Computed values

Q: What does PBE0-D3(BJ)//ωB97X-D3(BJ) give for the pre-reaction complex of the gas-phase ligand exchange ReF6 + AlH(CH3)2 → ReHF5 + Al(CH3)2F (total electron spin 1/2) (remark: not checked against measurements; strong spin-orbit coupling is left out)?
A: The enthalpy minus the summed enthalpies of the isolated reactants, all at 298 K is -21.0 kJ mol⁻¹.

Q: What does ωB97M-V//ωB97X-D3(BJ) give for the gas-phase NbH2Cl3 + AlH3 ligand-exchange product complex before dissociation into NbH3Cl2 and AlH2Cl (singlet spin state) (remark: not checked against measurements)?
A: The enthalpy minus the summed enthalpies of the isolated reactants, all at 298 K is -154.1 kJ mol⁻¹.

Task: estimate the ωB97M-V//ωB97X-D3(BJ) result for an intermediate in the gas-phase ligand metathesis IrHF5 + AlH3 → IrH2F4 + AlH2F (multiplicity 4, sole reacting bonds old Ir-F and new Al-F) (remark: not checked against measurements; strong spin-orbit coupling is left out).
Answer: enthalpy minus the summed enthalpies of the isolated reactants, all at 298 K -299.9 kJ mol⁻¹

Q: What does r²SCAN-D4//ωB97X-D3(BJ) give for the pre-reactive complex for the protonolysis reaction ZrCl4 + CH3SH → Zr(CH3S)Cl3 + HCl in the gas phase (singlet spin state) (remark: not checked against measurements)?
A: The enthalpy minus the summed enthalpies of the isolated reactants, all at 298 K is -54.2 kJ mol⁻¹.